Calculated properties

Tc2NbZr (No. 123) / r²SCAN / density of states at the Fermi level 0.69 per eV per atom
Sn2Sc2BaO (No. 123) / r²SCAN / density of states at the Fermi level 0.31 per eV per atom
MnZr2B2 (No. 127) / r²SCAN / density of states at the Fermi level 0.70 per eV per atom
Rh4Sr2Ge3Sb (No. 115) / r²SCAN / density of states at the Fermi level 0.48 per eV per atom
Y3GaSn2 (Pnma) / r²SCAN / density of states at the Fermi level 0.56 per eV per atom
LiO2 (P21/c) / r²SCAN / density of states at the Fermi level 0.083 per eV per atom
InPt2Y2 (No. 65) / r²SCAN / density of states at the Fermi level 0.47 per eV per atom
Ir3Rh2La2B4 (No. 69) / r²SCAN / density of states at the Fermi level 0.33 per eV per atom
Al2Zn9Ca (No. 141) / r²SCAN / density of states at the Fermi level 0.27 per eV per atom
V4SnC2S (P-6m2) / r²SCAN / density of states at the Fermi level 0.50 per eV per atom
AlAu6Cu (No. 65) / r²SCAN / density of states at the Fermi level 0.27 per eV per atom
RuO2 (P21/c) / r²SCAN / density of states at the Fermi level 0.24 per eV per atom
MoNbHf (No. 38) / r²SCAN / density of states at the Fermi level 0.90 per eV per atom
Y3AgGa3 (C2/m) / r²SCAN / density of states at the Fermi level 0.49 per eV per atom
Al3Cu2Ba (No. 191) / r²SCAN / density of states at the Fermi level 0.33 per eV per atom
PdY6Se3S2 (No. 12) / r²SCAN / density of states at the Fermi level 0.41 per eV per atom
FePd5Pt6 (Cmmm) / r²SCAN / density of states at the Fermi level 0.94 per eV per atom
GdCuGe (P63/mmc) / r²SCAN / density of states at the Fermi level 0.22 per eV per atom
Rh9La2B6 (No. 191) / r²SCAN / density of states at the Fermi level 0.22 per eV per atom
HgBa2Li3Sb4 (No. 115) / r2SCAN+rVV10 / density of states at the Fermi level 0.083 per eV per atom
CaYAuSi3 (Fmmm) / r²SCAN / density of states at the Fermi level 0.38 per eV per atom
In3RhMg2 (No. 194) / r²SCAN / density of states at the Fermi level 0.37 per eV per atom
Ga4AuPd (No. 141) / r²SCAN / density of states at the Fermi level 0.35 per eV per atom
TiZrSbP (No. 186) / r²SCAN / density of states at the Fermi level 0.28 per eV per atom
Pt2Rh4Y2B (No. 139) / r²SCAN / density of states at the Fermi level 0.84 per eV per atom
Au2PtNi (No. 99) / r²SCAN / density of states at the Fermi level 0.70 per eV per atom
GaIn5Mg (No. 123) / r²SCAN / density of states at the Fermi level 0.41 per eV per atom
Fe2LaAsN (No. 63) / r²SCAN / density of states at the Fermi level 0.31 per eV per atom
NiP2 (Pnnm) / r²SCAN / density of states at the Fermi level 0.19 per eV per atom
Rh5In6 (Immm) / r²SCAN / density of states at the Fermi level 0.39 per eV per atom
Rh7Sr3B2 (No. 166) / r²SCAN / density of states at the Fermi level 0.60 per eV per atom
Sn2Mg2SrBa (No. 164) / r²SCAN / density of states at the Fermi level 0.099 per eV per atom